Cs₂BeF₄ (cesium tetrafluoroberyllate) in P2₁/c by DFT-r2SCAN => formation energy per atom -3.29 eV atom⁻¹
Th₇Ru₃ in P6₃mc, neutral Ru vacancy (V_Ru), Ru-rich by DFT-r2SCAN => E_form 2.18 eV
BaIrO2 in Cmcm, (010) surface, ending in Ba over 2 O by DFT-r2SCAN => mean in-plane tensile surface stress 0.8 N/m
MgIrGa2 in P21/c, Mg migration by the vacancy mechanism, path: the easiest that leads in all three directions by r²SCAN on a learned potential's paths => migration energy for three-dimensional diffusion 2.58 eV
Zn₃SeS₂ in Cc, Se vacancy (V_Se), in the growth that favours it most by r²SCAN with HSE06 band edges (remark: further charges may be stable) => defect formation energy ΔHD,q (q = +2, EF = EV) -0.82 eV, defect formation energy ΔHD,q (q = +1, EF = EV) 1.13 eV, defect formation energy ΔHD,q (q = 0, EF = EV) 2.29 eV, defect formation energy ΔHD,q (q = -1, EF = EV) 4.93 eV, defect formation energy ΔHD,q (q = -2, EF = EV) 7.42 eV
zinc-blende indium antimonide in F4̄3m, H interstitial defect (Hᵢ), in the growth that favours it most by r²SCAN+rVV10 with HSE06 band edges => defect formation energy ΔHD,q (q = +1, EF = EV) 1.45 eV, defect formation energy ΔHD,q (q = 0, EF = EV) 1.81 eV, defect formation energy ΔHD,q (q = -1, EF = EV) 2.48 eV
NbMo₇(001) in P4/mmm, top layer 2 Mo, then 2 Mo and 2 Mo by DFT-r2SCAN => workfunction 3.77 eV
LiSr₃RuO₆(101̄1) in R3̄c, top layer a half layer of LiSr, then O by DFT-r2SCAN => Δz of surface Sr (positive away from the slab center) -0.03 Å, Δz of surface Li (positive away from the slab center) -0.41 Å
BaTi4O9 in Pmmn, O vacancy, site 4e at 0.25 0.6 0.94, in the growth that favours it most by r²SCAN with HSE06 band edges (remark: further charges may be stable) => formation energy with the Fermi level at midgap -1.29 eV
bixbyite yttrium oxide in Ia3̄, Mn hopping between interstitial positions, 2+ charge state, unpaired electrons: 5 by DFT-HSE06 => migration energy (Em) for three-dimensional transport 0.71 eV
alpha-zinc thioaluminate, S vacancy (V_S) by r²SCAN with HSE06 band edges (remark: further charges may be stable) => PL band width W(300 K) for hole capture by the 0 state 0.62 eV
Sc₅Ir₄Si₁₀(210) in P4/mbm, top layer a half layer of Si, then ScIr (out of ScIr₂), Si, ScSi, ScSi, a half layer of Si and Si by DFT-r2SCAN => workfunction 4.52 eV
La2O2Te in I4/mmm, (103) surface, ending in O over La2Te, from the bulk band edges by DFT-r2SCAN => EA 1.74 eV
delafossite copper scandium oxide in R3̄m, Cu vacancy (V_Cu), in the growth that favours it most by r²SCAN with HSE06 band edges => defect formation energy ΔHD,q (q = 0, EF = EV) 2.03 eV, defect formation energy ΔHD,q (q = -1, EF = EV) 2.06 eV
ordered Ga₀.₅Al₁.₅O₃ in R3̄, Al vacancy (V_Al), site 6c at 0 0 0.43 by r²SCAN with HSE06 band edges => zero-phonon line (ZPL) for electron capture at q = -2 3.63 eV, lattice relaxation energy for electron capture by the -2 charge state 1.42 eV, average phonon energy for electron capture in charge state -2 75 meV, lower bound on the Huang–Rhys factor S for electron capture in charge state -2 19.0, classical barrier for electron capture by multiphonon emission at a center of charge -2 0.86 eV, emission peak energy for radiative electron capture in charge state -2 2.21 eV
rock-salt cesium fluoride, neutral F vacancy (V_F), neutral charge state, unpaired electrons: 1 by RPA+ on r²SCAN's orbitals (remark: not checked against measurements) => defect formation energy (reference: ½ F₂, isolated molecule) 6.27 eV